NaSr6O6F (R-3, #148); QSGW; least direct gap by QSGW 7.58 eV
CaCdGe2N4 (I-4, #82); r2SCAN+rVV10; net magnetic moment 0.0 μB/atom
Sc2BiO (scandium bismuth oxide) (P4/nmm, #129); r2SCAN+rVV10; share of the equilibrium shape on {001} 31 %
RaCd2As2 (Pnma); r2SCAN+rVV10; shear modulus 24 GPa; Young's modulus 63 GPa
ordered Mg0.25Cd0.25Zn0.5Se (I-4, #82); r2SCAN+rVV10; net magnetic moment 0.0 μB/atom
LiBaP (lithium barium phosphide) (P63/mmc, #194), (10-11) facet; r²SCAN (remark: may be polar); surface energy 0.9 J/m2
Hf4Ru5Si (hafnium ruthenium silicide) (P4/mmm, #123); r²SCAN; shear modulus 101 GPa; Young's modulus 263 GPa
Mg2Zn2(NH2)3F5 (P1, #1); HSE; net magnetic moment 0.0 μB/atom
Cd2Zn5I12 (cadmium zinc iodide) (P21/m, #11), neutral v_Cd; r2SCAN+rVV10; change of the net moment by a vacancy 0.00 μB
Li8Sr3Ca3CuP3N12 (P21); an estimate of Ce³⁺'s light (r2SCAN+U ΔSCF and a learned potential's force constants); estimated Stokes shift of Ce³⁺ 0.49 eV; estimated width of each of Ce³⁺'s two emission bands at 300 K 289 meV
Ti10BSb6 (P-31m, #162); r²SCAN; density 6.73 g/cm³; energy above competing phases -12 meV/atom; cohesive energy 4.65 eV/atom; states at Fermi level 0.67 per eV per atom
K2BiNbO6 (Pmc21); r²SCAN; formation energy -2.0 eV/atom